Calculated properties

| Crystal | Space group | Theory | Transverse speed of sound in a polycrystal [km/s] | Elastic Debye temperature [K] |
|---|---|---|---|---|
| TiCd2 | P6/mmm | LDA | 2.473 | 313.9 |
| Ge2 Ta1 Ti1 | Pmmm | PBEsol | 2.644 | 349.3 |
| Cd3 Pb1 S4 | Pm-3m | PBEsol | 2.234 | 268.9 |
| C6 Ge1 Si5 | C222 | r²SCAN | 7.253 | 1081 |
| Ba2 Co1 O3 | Immm | PBEsol | 2.410 | 317.9 |
| Al5 As6 Ga1 | C222 | PBEsol | 3.176 | 370.4 |
| RbKTl2Br2Cl2 | P2/m | PBEsol | 1.303 | 133.2 |
| Ag1 Au3 Zn4 Zr4 | Imm2 | SevenNet-0 (machine-learned potential) | 1.490 | 190.4 |
| Al1 Na1 Se2 Sn1 Te2 | C2 | PET-OMat-S (machine-learned potential) | 1.431 | 145.4 |
| Cd2 Pb1 Se2 Te2 Zn1 | Cm | PET-OMAD-S (machine-learned potential) | 1.444 | 154.8 |
| ordered CuTa0.5Nb0.5O3 | C2/m | PBEsol | 2.000 | 277.2 |
| ordered LaW2Si0.5Ge1.5C | I4mm | PET-OMAD-S (machine-learned potential) | 2.848 | 369.9 |
| Br4 Cl2 Lu1 Rb3 | P-1 | HISS | 1.257 | 124.3 |
| CsRbThGeS4 | P2/m | PBEsol | 2.205 | 239.9 |
| As2 S2 Se2 Sr1 | P1 | PET-OMAD-S (machine-learned potential) | 1.483 | 165.6 |
| ordered Mg0.25Zn0.25Cd0.5Te | Cm | revPBE0 | 1.780 | 183.3 |